[r2SCAN] MoWTe4, isolated sheet: density of states within about 0.4 eV of the Fermi level = 0.201 states/eV per atom
[r2SCAN+rVV10] Y4Ni3PtSb4 (space group P-43m): transverse speed of sound in a polycrystal = 2.776 km/s, elastic Debye temperature = 329.7 K
[SCAN] HfZr3O8 (space group I-42m), Y atom occupying a Zr lattice site (Y_Zr) (site 1 of 2), sublattice concentration 1/6: net spin moment of the cell = 1 μB, largest spin moment on one atom = 0.116 μB
[r2SCAN] VS2, sheet (remark: doubtful): electron affinity = 5.80 eV
[PBEsol] Ti3Al (space group P6_3/mmc), (0001) surface, 11.5 Å thin film: work function = 4.27 eV
[HSE06@PBE] RbK5Cl6 (space group C2/m): calculated band gap = 6.54 eV
[MACE-MPA-0 (machine-learned potential)] LuGaAl6O12 (space group R3): shear modulus (Hill average) = 111.3 GPa, Young's modulus (Hill average) = 283.6 GPa, highest zone-centre vibration of the computed cell = 770.4 cm⁻¹, energy of mixing from GaAl3O6 and LuAl3O6 in the R-3 structure = -2.240 meV/atom
[rVV10] RbInTe2, (101) film, about 8 Å thick, with Au for the outermost Rb: calculated smallest direct gap = 1.276 eV
[PBEsol] KGa3 (space group Fm-3m): elastic constant C11 = 50.33 GPa, elastic constant C12 = 25.97 GPa, elastic constant C44 = -3.07 GPa, highest zone-centre vibration of the computed cell = 198.2 cm⁻¹
[PBEsol] Heusler Co2MnSi (space group Fm-3m), (110) surface, 7.9 Å thin film: calculated band gap = 0.00 eV; vs lab value: bulk Co2MnSi (full-Heusler, Fm-3m): band gap 0 eV (metallic, no gap)
[PBE] Si2CGe (space group P3m1), B substituting for C (site 3 of 4), 1 in 12: lattice constant a = 3.470 Å, lattice constant c = 23.84 Å, mean distance from the doped site to its 4 nearest neighbours = 2.077 Å, change in volume per atom = 0.997 %
[HSE06] Na2CoGaO4 (space group C2/m), (010) surface, 7.3 Å film (remark: doubtful: the step to a band edge, which was taken from another method's bands, may not hold here): ionization energy = 4.84 eV
[PBE] Au (space group Cmcm), substitutional Ag (Ag_Au), biaxial ε∥ = +0.8% on (11-20), 12.5% Ag (remark: doubtful): lattice constant a = 2.872 Å, change in volume per atom = 0.046 %
[PBE] Nb2VN3 (space group Pmn2_1), (100) surface, 7.3 Å thin film: work function = 4.01 eV
[PBE] BiSbTe3, isolated sheet: ionization energy = 5.21 eV
[r2SCAN] Sn6Al2Si13Ge21 (space group P1), well-separated dopants: shortest distance between the two Al atoms = 7.229 Å